Computed values

Calculations on V_O with added N near the a-Al2O3/a-In3GaZn2O8 interface (0.4 Å from interface 1 on the amorphous Al2O3 side) with TASK (remark: one site in one model; shallow levels aren't counted) yield a stable charge with the Fermi level at the VBM of amorphous In3GaZn2O8 of 2 e and a stable charge with the Fermi level at the CBM of amorphous In3GaZn2O8 of -1 e.
Calculations on aqueous Al-O scission with HBr as the etching species (Al(OH)2(H2O)-OAl(OH)2(H2O) cluster for Al2O3) (extra explicit H2O: 3, etchant: 1 mol/L, preassociated, pathway: direct, no adduct) with PBE0-D3(BJ)/SMD//B3LYP-D4 (remark: this method missed its lab check; the metal has fewer neighbors than in many solids, so may react far more easily than its film; the metal may hold too few waters; ωB97M-V's barriers on metals are below measured ones; forms with a further bridge, which can be much lower, were left out) yield a Gibbs energy barrier at 25 °C (largest rise from the reactants or any minimum reached first) of 53.8 kJ/mol and a log10 of the Eyring rate per bond in s⁻¹ (25 °C, 1 mol/L of preassociated etchant) of 3.4.